Mn3NiC (Pm-3m, No. 221) was studied in DFT-r2SCAN, where its V/N equals 11.8 Å^3/atom.

LiBrF4 (P4/nmm, No. 129) was studied in r2SCAN+rVV10, where its formation energy per atom equals -1.67 eV/atom.

Within DFT-r2SCAN, GaZr3N5 (Cmcm, No. 63) is found to have a total magnetic moment per atom of 0.00 Bohr magnetons per atom.

Ba3Y2P4 (R-3) was studied in DFT-r2SCAN, where its computed energy band gap equals 0.00 eV.